Computed values

[r2SCAN] amorphous form of InGaZnO4, O atom (bonded to 1 In and 2 Zn; to 1 In and 3 Zn without the defect; 1.77 Å from the defect) at an O vacancy holding two H (charge +2; as one H on metal and a hydroxyl; the missing O was bonded to 3 In and 1 Ga; nearest metals In at 2.1 Å, In at 2.2 Å, Ga at 2.3 Å, In at 2.4 Å and Ga at 3.4 Å) (remark: not checked against measurements; a learned potential made the glass; without the cell's charged background, about 0.2 eV higher per unit of positive charge; with the core hole its sign may differ): initial-state O 1s binding-energy shift (relative to its element's mean in the defect-free film) = -0.39 eV, initial-state O 1s binding-energy shift (relative to the same atom without the defect) = -0.14 eV